Calculated properties

Formula, Space group, Case, Functional, Remark, Mean electron effective mass [electron masses]
In3Ga2AlP6, P3m1, -, DFT (PBEsol), -, 0.18
potassium trisulfide, Cmc21, -, DFT (PBEsol), -, 0.56
Al4P3As, Pmm2, -, vdW-DF-cx, -, 0.30
ordered Ge0.25Si0.75O2, Cmmm, -, DFT (PBE), -, 0.40
cubic CaTiO3, Pm-3m, -, LDA (VWN), -, 0.51
Zn7S4Se3, R3m, -, DFT (PBEsol), -, 0.13
In3AlP2As2, Cm, +2% biaxial strain in the (001) plane, DFT (r2SCAN), -, 0.07
Pb3CdSSe3, R3m, biaxially strained by +2% in the (0001) plane, DFT (PBE), -, 0.13
BiTaC2, P63mc, -, r2SCAN+rVV10, -, 0.52
BiSb5Te9, -, "atomically thin sheet, uniaxial ΔL/L0 = -2% along the in-plane direction orthogonal to a shortest lattice vector", DFT (PBE), -, 0.10
ScAl5WO12, P1, -, DFT (PBEsol), -, 3.06
lutetium niobate, P-4m2, -, DFT (PBEsol), doubtful, 0.59
W3MoS2Se6, Pm, "+4.5% uniaxial strain along [010], other dimensions held", optB88-vdW, -, 0.61
MgZn2O3, Cmc21, +1.5% shear strain between [010] and [100], RPBE, -, 0.25
AgNaF2, R-3m, -, DFT (PBEsol), -, 0.53
AuScSn2O6, Pmm2, -, DFT (PBEsol), -, 0.26